DFT results

compound & symmetry & theory & mean As-site bond distance (CN = 2) [Å] \\
\hline
AsPN$_{2}$Cl$_{4}$ & Cm, #8 & PBE+D3(BJ) & 1.748 \\